[HSE06] BaSrS6 (C2, monoclinic), superlattice, 1/1 stacking: mean Ba–neighbor distance (9 nearest neighbors) = 3.307 angstrom, mean Sr–neighbor distance (9 nearest neighbors) = 3.222 angstrom